EAM (force field) run on AlCuPtTi in #216 (remark: without LO-TO splitting) finished: highest-frequency Γ mode without LO–TO splitting = 235 cm^-1